Calculated properties

HSE06 hybrid DFT run on ScAl7N8 (Cm), Zn on Sc's site, an ordered alloy (remark: not checked against measurements) finished: FWHM at 300 K of the luminescence from electron capture by a centre of charge 0 = 0.55 eV
PBE0-D3(BJ)//ωB97X-D3(BJ) run on ScCl₂⁺ formation from gas-phase ScHCl₂ (e⁻ + ScHCl₂ → ScCl₂⁺ + H + 2e⁻) (remark: not checked against measurements) finished: 0 K thermochemical limit for the reaction = 9.95 eV
HSE06 ΔSCF run on N-incorporated GeO₂ on Ge(001), mean line of the regular Ge atoms inside the amorphous GeO2 in a stack (remark: one small model of the interface; includes this model's interface dipole) finished: difference of the Ge 2p binding energy from that of gaseous GeH4 (the solid's counted from the valence band maximum of Ge, and the gas's from the vacuum level) = -5.17 eV
r²SCAN+rVV10//rev-vdW-DF2 run on reaction Al(C2H5)2(MeCp)* → Al(C2H5)2* + (MeCp)* on Al/Sc-terminated Al3Sc(111) (remark: the same calculation in rev-vdW-DF2 missed its lab check) finished: activation energy (E_a) relative to the adsorbed reactant state = 0.18 eV, TS energy vs. gas-phase reactant = -1.47 eV
LC-ωPBE-D3(BJ)/SMD//B3LYP-D4 run on cleavage of the Ge–Ge bond in the Ge cluster model GeH(GeH₃)₂-GeH₃ by aqueous HF₂⁻, 3 additional explicit H₂O, etchant at 1 mol L⁻¹, alternative pathway (direct, no adduct) rather than the lowest found (remark: this method missed its lab check; rough, as a constrained structure stands in for a saddle; ωB97M-V's barriers for Ge and SiGe are far above those from measured etch rates) finished: Gibbs free energy of activation ΔG‡ at 25 °C for the greatest climb from the reactants or any previously reached minimum = 177.4 kJ mol⁻¹
r2SCAN meta-GGA run on germanium (space group Fd-3m) substitutionally doped with bismuth to 2.0×10²⁰ atoms/cm³ (0.463 atomic percent), neutral dopants in a periodic supercell, undoped r2SCAN lattice parameters, without SOC, CBM taken at L (remark: not checked against measurements) finished: Fermi level position above the conduction band edge of the undoped host in the rigid-band approximation (RBA) at the same electron count = 0.211 eV, Fermi-level density of states N(E_F) for the same number of electrons in rigid host bands = 1.6e+21 per eV per cm³
a mean-field microkinetic model on optB88-vdW//rev-vdW-DF2 (worse than guessing on published processes) run on thermal ALD of Mo3Si on Si-terminated Mo3Si(110) from Mo(C6H6)2, then SiH3N(CH3)2, doses: 10 Pa for 2 s then 100 Pa for 10 s, with 5 s purges (remark: this model missed its lab check; the model has no sink for the precursor's carbon, so any that stays limits growth; no growth of Mo3Si, with solid Si3N4 favoured; that may be false, as this functional puts deposition too far uphill) finished: net growth per cycle (GPC) of Mo at 100 °C = 0.00 atoms/nm², net growth per cycle (GPC) of Si at 100 °C = 0.00 atoms/nm², net growth per cycle (GPC) of Mo at 200 °C = 0.00 atoms/nm², net growth per cycle (GPC) of Si at 200 °C = 0.00 atoms/nm²
RPBE on r²SCAN geometries run on RuAl (Pm3̄m), Pt substituting for Ru at the (112) antiphase boundary, shift vector 1/2[111̄], laterally offset from the ideal fault structure (remark: not checked against measurements) finished: segregation energy at the site closest to the fault plane (negative = bound) = 0.767 eV, E_seg at the most stable site near the fault, negative for binding = 0.329 eV
rev-vdW-DF2 run on AsH₃ on the 0.5 ML threefold-O (2×1) precovered W(110) surface, 0.88 intact molecules per nm² (remark: at best metastable, as a reacted form is lower in r2SCAN+rVV10) finished: shortest adsorbate–surface As–W distance = 2.65 Å
a mean-field microkinetic model on RPBE//rev-vdW-DF2 (worse than guessing on published processes) run on thermal ALD cycle Rh(acac)(CO)₂ / purge / H₂ / purge for Rh on Rh(211), doses: 10 Pa for 2 s then 100 Pa for 10 s, with 5 s purges, acac: acetylacetonate (remark: this model missed its lab check; every site acts as a step edge in the model; the precursor already loosens a ligand as it lands; the model has no sink for the precursor's carbon, so any that stays limits growth; saturation is unsure, as dense layers rebuild the surface) finished: lowest deposition temperature within the ALD window, scanned from 50 to 400 °C = 125 °C
HSE06 on r²SCAN geometries run on non-crystalline InGaZnO₄ formed by cooling at 3 kelvin per picosecond, Ga atom (bonded to 5 O; 2.37 Å from the defect) at an O vacancy holding two H (charge +2; as one H on metal and a hydroxyl; the missing O was bonded to 3 In and 1 Zn; nearest metals In at 2.1 Å, In at 2.1 Å, In at 2.6 Å, Zn at 2.7 Å and Ga at 3.2 Å) (remark: such values missed their lab check; a learned potential made the glass) finished: quadrupole interaction constant C_Q of the ⁷¹Ga nucleus = -10.0 MHz
harmonic transition-state theory on optB88-vdW//rev-vdW-DF2 run on loss of one Cl atom from adsorbed MoCl₅ to the Mo(110) surface, leaving MoCl₄* and Cl*, at a CH₃ precoverage of 3.6 per nm², surface cell area 1.12 nm² (remark: the same calculation in rev-vdW-DF2 missed its lab check on clean surfaces' barriers; the saddle has no imaginary mode on a rigid slab; the layer rearranges into a higher form than its reference, and a lower one may exist; may be too fast, as any rise to the separated fragments isn't counted) finished: decadic logarithm of the reactive sticking coefficient at 300 °C in the absence of blocking by the layer = 0.0